Computed values

| Formula | Space group | System | Theory | Remark | Result |
|---|---|---|---|---|---|
| trigonal Li2ThN2 | P-3m1, #164 | - | r2SCAN+rVV10 | - | electron density-of-states effective mass 3.07 m_e; smallest principal value of the conduction-band effective mass tensor 0.94 m_e; maximum directional electron effective mass 0.98 m_e; CB to CB+1 separation ΔE at the CBM k-point 1.80 eV; hole density-of-states effective mass 1.32 m_e; effective hole mass m_h* along the direction of smallest mass 0.83 m_e |
| Cs4KThP3 | C2/m | - | HSE06 hybrid DFT | - | calculated VBM–CBM gap 1.70 eV |
| orthorhombic SrZn4O5 | Amm2, #38 | - | a calculation of effective masses (r2SCAN on HSE06's structure, without spin-orbit coupling) | - | effective hole mass m_h* along the direction of smallest mass 0.96 m_e; hole effective mass in the heaviest direction 7.88 m_e; separation ΔE between the top valence band and the next lower band at the hole band edge 0.10 eV; closest approach in energy of the next band to the lowest conduction band in the vicinity of the CBM 3.11 eV; smallest energy separation to the next band among states near the valence band maximum 0.02 eV |
| rocksalt cesium fluoride | Fm-3m, #225 | - | r2SCAN+rVV10 | - | total magnetic moment per atom 0.00 μB per atom |
| rhombohedral Li2BaMg2Si2 | R-3m, #166 | temperature: 300, doping: 20 | scattering in proportion to the density of states in r2SCAN with spin-orbit coupling | - | Seebeck coefficient α with DOS-proportional scattering at an n-type carrier density of 10²⁰ cm⁻³ and 300 K -47 μV/K; p-type Seebeck coefficient S (10²⁰ cm⁻³, 300 K, DOS-proportional scattering) 30 μV/K |
| CsPbSn4 | P6/mmm | - | r2SCAN+rVV10 | - | total magnetic moment per atom 0.00 μB per atom |
| tetragonal BeAl2S4 | I-4, #82 | - | r2SCAN meta-GGA | - | total magnetic moment per atom 0.00 μB per atom |
| tetragonal LuSiS | P4/nmm, #129 | - | phonons alone in PBEsol, at 300 K | - | 300 K mean free path of conduction electrons 9.1 nm |
| SiF2 | C2/m | - | r2SCAN+rVV10 | - | mean atomic volume 14.8 A^3/atom |
| lanarkite-type dilead molybdate | - | - | GGA-PBEsol | - | total magnetic moment per atom 0.00 μB per atom |
| BaCd2I6 | P2/c | - | r2SCAN, of the electrons alone, at long wavelengths | - | refractive index anisotropy (Δn) 0.075; optical index n 2.010 |
| tetragonal Zr2Tc | I4/mmm, #139 | - | r2SCAN meta-GGA | the magnetic order is undecided | total magnetic moment per atom 0.00 μB per atom |
| tetragonal Li2CoIn | I-4m2, #119 | - | r2SCAN meta-GGA | - | total magnetic moment per atom 0.00 μB per atom |
| monoclinic CaLu2Te2Br4 | C2/m, #12 | - | r2SCAN+rVV10 | - | electron effective mass 0.73 m_e |
| orthorhombic CeCl2F6 | Imm2, #44 | - | r2SCAN+rVV10 | - | total magnetic moment per atom 0.00 μB per atom |
| orthorhombic BaMo2As2 | Amm2, #38 | - | r2SCAN+rVV10 | - | ΔE_f -0.68 eV/atom |